In experiments on Cr2S3 (phase not stated), the thermal conductivity is 2.43 W/(m K). We ran Boltzmann equation in the hybrid HSE06 on chromic sulfide (Cr2S3) in R-3c (temperature: 300) (remark: without scattering by spins) and found that its mean lattice thermal conductivity at 300 K by the Boltzmann equation in HSE06 is 27.90 W/(m K), its lattice thermal conductivity in its worst direction at 300 K by the Boltzmann equation in HSE06 is 25.26 W/(m K) and its ratio of the best direction's lattice thermal conductivity to the worst's at 300 K by the Boltzmann equation in HSE06 is 1.31. We ran r2SCAN meta-GGA on Se6S2 in P21/c and found that its energy of formation is 0.01 eV per atom. When BeGeP2 in I-42d (temperature: 300, grain: 20) is calculated with r2SCAN+rVV10, the lattice thermal conductivity along c at 300 K by the Boltzmann equation in r2SCAN is 69.09 W/(m K). We ran r2SCAN meta-GGA on BaGaC3 in P6/mmm and found that its net moment is 0.00 μB per atom. We ran r2SCAN meta-GGA on the tantalum tungsten silicide TaW2Si6 in I4/mmm and found that its shear modulus is 187 GPa and its Young's modulus is 437 GPa. When O3-NaTiO2 in R-3m is calculated with r2SCAN meta-GGA (remark: the magnetic order is undecided), the net moment is 0.00 μB per atom. We ran r2SCAN+rVV10 on the lanthanum ruthenium nitride La3RuN5 in P4/ncc and found that its shear modulus is 62 GPa and its Young's modulus is 157 GPa. When TiC2 in C2/c is calculated with r2SCAN meta-GGA, the bulk modulus is 123 GPa. When ordered Cd0.5Zn0.5S in Pna21 is calculated with MPB, on r2SCAN with the gap of HSE06, the shortest wavelength at which a waveguide's dispersion is anomalous is 735 nm. When wilkmanite (trinickel tetraselenide) in C2/m is calculated with r2SCAN meta-GGA, the largest atomic moment is 0.88 μB, the magnetisation is 0.04 T and the size of the spin polarisation at Fermi level is 41 %. When HgZn5Si6As12 in I-4 is calculated with r2SCANh, the electronic permittivity is 10.72, the lowest optical vibration at Γ is 42 cm⁻¹ and the highest vibration at Γ, with the longitudinal shift is 418 cm⁻¹. When Zr3SiC2 in P63/mmc is calculated with r2SCAN meta-GGA, the density is 5.93 g/cm³, the energy above competing phases is 76 meV/atom, the cohesive energy is 7.08 eV/atom and the states at Fermi level is 0.28 per eV per atom.